tetragonal CuScOSe in No. 129, (101) surface, Sc-terminated, with CuO beneath by r2SCAN => surface formation energy 0.8 J/m2